Calculated properties

| crystal | symmetry | system | functional | remark | result |
|---|---|---|---|---|---|
| CeO<sub>4</sub>Sr<sub>2</sub> | No. 55 | valence-band holes | HSE06 + spin-orbit coupling | - | (S²σ/τ)_max at T = 300 K 5.9 ×10¹⁰ W/(m K² s); (S²σ/τ)_max at T = 600 K 8.5 ×10¹⁰ W/(m K² s); (S²σ/τ)_max at T = 900 K 8.2 ×10¹⁰ W/(m K² s) |
| FeO<sub>6</sub>TiW | No. 102 | - | r2SCAN+U | has imaginary modes; without LO-TO splitting | highest optical phonon frequency at Γ 879 cm^-1 |